Simulation summary

Within HSE06, PtAlTaO₆ [P4₂nm] is found to have a calculated VBM–CBM gap of 2.75 eV.

Within HSE06, C22H40N14S4 [P-1] is found to have a calculated VBM–CBM gap of 3.87 eV.

CsLi2ScI6 [R-3] was studied in HSE06, where its calculated VBM–CBM gap equals 3.49 eV.

Within HSE06, Ni₃Pd₄ [C2/m] is found to have a calculated VBM–CBM gap of 0.00 eV.